Crystal  Case  Method  Shortest Pd-Cu distance from the solute [angstrom]  Bader charge of the Pd solute [e]  Volume of the Voronoi polyhedron around the Pd solute [Å³]
Pd at the Σ19 (331)[1-10] symmetric tilt grain boundary in fcc Cu  most stable site, one solute atom per 1.11 nm²  r2SCAN meta-GGA  2.57  -0.39  12.7